Formula & Space group & Theory & net magnetic moment μ [μB/atom] \\
\hline
potassium cerium palladium selenide KCePd₆Se₈ & Pm3̄ & r2SCAN & 0.0 \\